Simulation summary

Compound, Space group, Case, Method, Remark, Result
indium nitride (InN), "P6_3mc, #186", "90° Shockley partial dislocation on the basal plane, b = 1/3⟨1-100⟩, ξ ∥ ⟨11-20⟩, gliding on (0001), best core geometry from the search, dipole configuration under periodic boundary conditions, core spacing 12 Å", LAK on r²SCAN geometries, "the same calculation in HSE06 missed its lab check; the cell has little or no gap, so it may not be converged; bands overlap or are partly filled", "energy of the highest occupied state above the bulk valence band maximum, taken over both cores, for a bulk band gap of 0.23 eV 1.08 eV; E_LUMO − E_VBM(bulk), lowest over both cores (bulk E_g = 0.23 eV) 1.10 eV"
ZnTe, F-43m, "Lomer edge dislocation, Burgers vector 1/2⟨110⟩, line along ⟨110⟩, glide plane (001), lowest core structure found, dipole array with cores 21 Å apart", HSE06 on r²SCAN geometries, this method missed its lab check; the crystal between the cell's cores is strongly sheared, "energy of the highest occupied state above the bulk valence band maximum, taken over both cores, for a bulk band gap of 2.24 eV 0.92 eV; E_LUMO − E_VBM(bulk), lowest over both cores (bulk E_g = 2.24 eV) 1.42 eV"